[r2SCAN] Ru in P6_3/mmc, cleavage fracture on a (0001) plane decorated with Ge_Ru substitutional defects, 3.95 Ge atoms/nm² (1 per 4 primitive surface cells), charge-neutral supercell, cleaved between atomic layers 2.13 Å apart (remark: this method missed its lab check; r2SCAN probably overstates the clean faces' magnetism): change in the relaxed work of separation per Ge atom (its segregation energy from the crystal to the new surface, negative if it embrittles) = -1.55 eV, relative change in the relaxed work of separation (from the pure crystal's) = -17.1 %